RPBE on rescaled r2SCAN geometries predicts that a free-standing 1.13 nm thick (11-20) film of MoP (space group P-6m2) (7 atomic layers, with 5.6 H atoms/nm² adsorbed in an ordered layer on the top face, 300 K, current along [1-100]) (remark: not checked against measurements; functionals differ widely on its moments; for the clean film: very sensitive to the Fermi level) has a fraction of the adsorbate-free film's ballistic conductance along the same lattice direction of 1.06.
LC-ωPBE-D3(BJ)/SMD//B3LYP-D4 gives the cleavage of the Si–O bond in the cluster model Si(NH2)2(OH)–OSiH3 of silicon oxynitride by HF with HCl in water (3 further explicit waters, etchant at 1 mol/L, its parts already together, an alternative to the lowest path found, associative path) (remark: this method missed its lab check) an activation free energy at 25 °C (largest rise from the reactants or any earlier minimum) of 43.4 kJ mol⁻¹.
r2SCAN meta-GGA gives Si on In's site with added H near the interface of amorphous HfO2 on amorphous In2O3 (3.1 Å into the amorphous In2O3 from interface 1) (remark: one site in one model; includes a wider rearrangement of the stack; its depth differs with its charge; not checked against measurements) an Eb(H) referenced to H interstitial 4.9 Å inside a-In2O3, bound > 0, EF = EV of a-In2O3 of -0.25 eV and an energy to release H to an interstitial site 4.9 Å into amorphous In2O3, Fermi level at mid-gap of amorphous In2O3 of -0.35 eV.
PBEsol on HSE06 geometries gives silver substituting for silicon in zincblende SiGe (space group #216) (an ordered alloy, charge -1, spin 1, about C3v symmetry, nucleus: Si with 4 Ge at 2.40 Å, 7.84 Å from the atom with the most spin, mean of 6 alike) (remark: the ground state is unsure) a spin density integrated over the atom's Voronoi cell of 0.019 electrons.
optB88-vdW//rev-vdW-DF2 gives SiH2CH3 adsorbed on Si-terminated PtSi(011) (axes b < a < c) precovered with 7.6 F per nm² (1.58 nm² cell) (remark: the same calculation in rev-vdW-DF2 missed its lab check on clean surfaces; the surface itself rearranges; the layer rearranges into a lower form than its reference; may include a further rebuilding of the surface) a formation energy E_f with respect to gaseous CH4, SiH4 and H2 of -0.34 eV and a shift in adsorption energy vs. the clean surface (positive if weaker) of 0.47 eV.
PW6B95-D3(BJ)//ωB97X-D3(BJ) predicts that an intermediate of the gas-phase ligand exchange Rh(CH2CHCH2)3 + Al(N(CH3)2)3 → Rh(CH2CHCH2)2(N(CH3)2) + Al(CH2CHCH2)(N(CH3)2)2 (singlet, with both the old and the new bonds) (remark: not checked against measurements) has an enthalpy at 298 K with respect to the infinitely separated reactants of -38.9 kJ mol⁻¹.
r2SCAN-D4/SMD//B3LYP-D4 predicts that NH3-facilitated water attack on cluster-modeled SiGe (Si(GeH3)3-GeH3) with Si-Ge bond rupture in an aqueous medium (3 further explicit waters, etchant at 1 mol/L, associative path) (remark: this method missed its lab check; ωB97M-V's barriers for Ge and SiGe are far above those from measured etch rates) has an activation free energy at 25 °C (largest rise from the reactants or any earlier minimum) of 83.5 kJ mol⁻¹ and a base-10 logarithm of the per-bond Eyring rate in s⁻¹ at 25 °C and an etchant concentration of 1 mol L⁻¹ of -1.8.
rev-vdW-DF2//r2SCAN+rVV10 predicts that the reaction O(g) → O(surface) on clean Ag(100) surface after uptake of 9.0 O atoms/nm² (1.33 nm² cell) (remark: r2SCAN+rVV10 missed its lab check; a rebuilt layer, which a real surface needn't reach) has a mean ΔE_rxn from zero up to this coverage of -3.67 eV.